DFT results

1. monoclinic Li2 Mg1 Se4 Zr1 [P2/m]: PBEsol (remark: without LO-TO splitting) top zone-centre optical mode 309 cm⁻¹